formula & symmetry & case & functional & remark & result & experimental value \\
\hline
InGa$_{5}$P$_{6}$ & #8 & - & DFT (PBE) & - & volume 22 Å³ per atom & - \\
t-ZrO$_{2}$ & - & +1.5% biaxial strain in the (001) plane & DFT (PBE) & - & calculated smallest direct gap 3.861 eV & ZrO2 (tetragonal, P42/nmc): smallest direct gap 5.87 eV (film, nanostructure, 5 nm layers in Al2O3 nanolaminate, Al2O3 absorption subtracted, optical transmission and reflection) \\
KLaTi2O6 & I-42m & - & HSE06 hybrid DFT & - & calculated smallest direct gap 3.405 eV & - \\
GeS2 & - & sheet, -0.8% biaxial strain in its plane & SevenNet-l3i5 (machine-learned potential) & without LO-TO splitting & highest zone-center phonon 415 cm⁻¹ & - \\
G-phase Ti$_{6}$Ni$_{16}$Ge$_{7}$ & - & +1.2% biaxial strain in the (110) plane & DFT (PBEsol) & - & volume 12 Å³ per atom & - \\
GaAl$_{2}$P$_{3}$ & #119 & - & DFT (PBEsol) & - & hole mass (harmonic mean over directions) 0.296 m_e; shear modulus (Hill average) 47.93 GPa; Young's modulus (Hill average) 121.3 GPa; elastic constant C11 159.9 GPa; elastic constant C12 34.77 GPa & - \\
ordered Cd$_{0.75}$Mg$_{0.25}$S$_{0.5}$Se$_{0.5}$ & #35 & - & r2SCAN meta-GGA & - & lowest optical phonon at the zone centre (negative if imaginary) 47.40 cm⁻¹; mean electronic relative permittivity 5.363; long-wavelength refractive index (mean over directions) 2.316 & - \\
TaMo$_{3}$ & #223 & - & DFT (PBEsol) & - & calculated band gap 0.0 eV & - \\